Calculated properties

Calculations on a Pb_Cu center in KCuTe (P6₃/mmc) (1 in 8) with DFT (r2SCAN) (remark: doubtful: the moment doesn't fit the electron count, so bands are partly filled on this k-mesh) yield a M_tot per cell of 0.667 Bohr magnetons and a maximum local spin moment of 0.200 Bohr magnetons.
With TASK, we obtain for a V_Sr⁰ center (site 1 of 2) in Sr₃Fe₂SnO₉ (P3̄) (45-atom cell) a N(E) within ~0.4 eV of EF of 0.320 states/eV per atom, a degree of spin polarisation around EF of 18.96 %, a M_tot per cell of 22.83 Bohr magnetons and a maximum local spin moment of 3.505 Bohr magnetons.
With hybrid DFT (HSE06), we obtain for the (110) facet of Rb₂KCoH₆ (Fm3̄m) (5.9 Å film) a calculated smallest direct gap of 2.828 eV.
With r2SCAN+SOC, we obtain for the (110) surface of Zr2Ag3 (I4/mmm) (7.1 Å film) (remark: doubtful: it includes the strain energy of another functional's geometry) a surface energy of 1.53 J/m^2.
Calculations on Pd substituting for V in Mg2VO4 (Fd-3m) (1 in 4) with hybrid DFT (HSE06) (remark: doubtful: it includes the strain energy of another functional's geometry) yield a ΔE_sub of 8.38 eV.
With DFT (PBEsol), we obtain for IrRh₆Co₇ (P3m1) a N(E) within ~0.4 eV of EF of 1.257 states/eV per atom, a degree of spin polarisation around EF of -5.35 % and a maximum local spin moment of 1.814 Bohr magnetons.
With DFT (PBEsol), we obtain for the (111) facet of AuCu3-type UPb₃ (10.9 Å film) (remark: not the ground state; doubtful) a WF of 3.79 eV.
Calculations on CaLaSe₂ (I4₁/amd) with DFT-LDA yield a N(E) within ~0.4 eV of EF of 0.341 states/eV per atom.